DFT results

Formula  Case  Functional  Remark  Cu-H bond distance [Å]  Lower end of the Cu–Cu bond-length range [Å]  Maximum Cu–Cu bond length [Å]
bare Cu(111)  surface Cu atom (bonded to H and 9 Cu; level with the adsorbate-free surface's top heavy atom; one of 2 alike) beside reacted H2 (split into 2 × H (on Cu)), coverage 1.14 per nm²  r2SCAN+rVV10  other products may be lower  1.60  2.46  2.57